Calculated properties

At the LDA level, the (100) surface of Zr2Te [C2/m] (22.8 Å film) shows an E_vac − EF of 4.26 eV.
According to HSE06, the (100) surface of YAuCuSi2 [I-4m2] (12.1 Å film) has a calculated energy band gap of 0.00 eV.
At the PBEsol level, BiSb₃W₂O₁₂ [Cm] shows a mass per unit volume of 7.655 g/cm³, a mean distance to the closest neighbouring atom of 1.966 Å, a cell length a of 16.27 Å, a cell length b of 3.728 Å, a cell length c of 8.322 Å and an angle between the a and c axes of the conventional cell of 103.0 degrees.
At the r2SCAN level, a (110)-oriented Pt₃Ni₅ surface [P4/mmm] (3.8 Å thick film) (remark: doubtful) shows an electronic DOS in a window of about ±0.2 eV centered on the Fermi energy of 1.044 states/eV per atom.
According to HSE06, a (100)-oriented Pt₄Ni₅ surface [I4/mmm] (15.6 Å thick film) (remark: doubtful: the cells may be in different spin or electronic states, so their differences needn't come from the stated change) has an E_vac − EF of 4.57 eV.
According to r2SCAN, ScAlTa₂O₈ [Cmmm] has a hole eff. mass (directional harmonic avg.) of 1.953 m_e.
According to PBEsol, Ir substituting for Pd in PdTe2 [P-3m1] (1 in 9) has an electronic DOS in a window of about ±0.4 eV centered on the Fermi energy of 0.416 states/eV per atom.
At the r2SCAN+rVV10 level, HfCoNiGa [F4̄3m] shows a magnetic moment per atom of 0.49 μB per atom.
At the HSEsol level, a (010)-oriented MgBe₂Se₃ surface [Cc] (17.3 Å thick film) (remark: doubtful: it includes the strain energy of another functional's geometry) shows a surface energy per unit area of 0.54 J m-2.
At the HSE06 level, a neutral arsenic-on-zirconium antisite (As_Zr) (14-fold site) in Zr₆RhAs₂ [P31m] (simulation box of 27 atoms) shows an electronic DOS in a window of about ±0.4 eV centered on the Fermi energy of 0.530 states/eV per atom.
At the r2SCAN+D4 level, bismuth substituting for zinc (Bi_Zn) in ZnBF₅ [C2/c] (site fraction 1/4) (remark: doubtful: it includes the strain energy of another functional's geometry) shows an energy of substitution of 2.23 eV.
At the MACE-MPA-0 (machine-learned potential) level, Ti substituting for Zr in Hf2Zr2VS10 [C2/m] (1 in 4) (remark: doubtful: it includes the strain energy of another functional's geometry) shows an energy of substitution of 0.67 eV.
According to PBEsol, Sc₂CuSe [Cmcm] has a formation energy from the elements of -0.97 eV atom⁻¹.
At the PBEsol level, NaTlS₂ [C2/m] shows a cell length a of 6.750 Å, a cell length b of 3.895 Å, a cell length c of 7.034 Å, a mass per unit volume of 5.525 g/cm³, a mean distance to the closest neighbouring atom of 2.755 Å and a mean interatomic distance between sodium and its 6 nearest neighbouring atoms of 2.894 Å.
According to HSE12, a (110)-oriented CrTiZrN₃ surface [I4mm] (8.7 Å thick film) has a magnetic moment per atom of 0.50 μB per atom.
At the HSE06 level, a (010)-oriented In₃Al₂As₄Sb surface [Imm2] (4.3 Å thick film) shows a conduction band minimum below the vacuum level of 3.41 eV.
According to BEEF-vdW, a (112̄0)-oriented Ba₂RhNi surface [R3m] (8.5 Å thick film) has an electronic DOS in a window of about ±0.2 eV centered on the Fermi energy of 0.962 states/eV per atom, a spin polarization near EF of -1.74 % and a maximum local spin moment of 0.150 μB.
At the HSE06 level, a neutral arsenic vacancy defect (Vac_As) (next to 3 Ga and 1 In) in InGaAsSb [P1] (simulation box of 32 atoms) (remark: doubtful: a label or description may not fit the structure that was computed) shows a calculated gap between the highest occupied and lowest unoccupied levels of 0.000 eV.
At the r2SCAN level, a (100)-oriented In₄S₃Se₃ surface [C2] (9.8 Å thick film) shows an ionization potential of 6.15 eV.
According to PBEsol, a (110)-oriented TaPd₂Zn surface [P4/mmm] (4.0 Å thick film) has an electronic DOS in a window of about ±0.2 eV centered on the Fermi energy of 0.798 states/eV per atom.
At the r2SCAN level, a (101̄0)-oriented NiAuSn₆ surface [R3̄] (3.7 Å thick film) shows a mean distance to the closest neighbouring atom of 2.618 Å, a film thickness measured between the outermost atomic centers of 2.819 Å and a shortest interatomic distance d_min of 2.485 Å.
At the MACE-MPA-0 (machine-learned potential) level, CaPd₄P₂ [P4₂/mnm] shows a G_Hill of 34.06 GPa, a Young's modulus (Voigt–Reuss–Hill average) of 93.16 GPa, an elastic stiffness c11 of 160.6 GPa, an elastic stiffness c12 of 99.54 GPa, an elastic stiffness c13 of 98.34 GPa and an elastic stiffness c33 of 143.9 GPa.
At the PET-OMat-S (machine-learned potential) level, a neutral thorium vacancy defect (Vac_Th) in Rb₂ThPbS₄ [P2/m] (32-atom supercell, elemental reference states) shows an energy of formation of 9.44 eV.
At the PET-MAD-S 1.6 (machine-learned potential) level, a (100)-oriented CdHg₂S₃ surface [Cmc2₁] (18.6 Å thick film) shows a surface energy per unit area of 0.20 J m-2.
At the HSE06 level, the (100) surface of Ca5S4Se [C2/m] (11.6 Å film) shows a calculated minimum vertical band gap of 1.742 eV.
At the HSE06+D3(BJ) level, a sheet of HfV2SnS8 [Pm] (1 layer) (remark: doubtful: it includes the strain energy of another functional's geometry) shows a formation energy from the elements of -1.00 eV atom⁻¹.
According to vdW-DF3-opt2, a (110)-oriented Co₂ZnSi surface [Fm3̄m] (7.9 Å thick film) has an electronic DOS in a window of about ±0.2 eV centered on the Fermi energy of 0.757 states/eV per atom.
According to PBEsol, Ag₅Se [P6̄2m] has an electronic DOS in a window of about ±0.4 eV centered on the Fermi energy of 0.195 states/eV per atom.
According to PBEsol, a sheet of CoC4N2H4Cl2 has a calculated gap between the highest occupied and lowest unoccupied levels of 0.108 eV.
According to HSE06, a (110)-oriented Ta₅Nb₄Pd surface [P4/mmm] (9.3 Å thick film) has a calculated energy band gap of 0.00 eV.
According to PBEsol, Ta₄Nb₄Pb [Imm2] (remark: doubtful: the cells may differ in a second way, such as a distortion that only some of them made, so their differences needn't come from the stated change) has an electronic DOS in a window of about ±0.4 eV centered on the Fermi energy of 0.947 states/eV per atom and a ΔE_mix vs. I4/mmm Nb₈Pb and I4/mmm Ta₈Pb of -4.265 meV atom⁻¹.
At the HSE06+D3(BJ) level, TiSn₂S₂Te₃Se [Cm] shows a calculated energy band gap of 0.00 eV.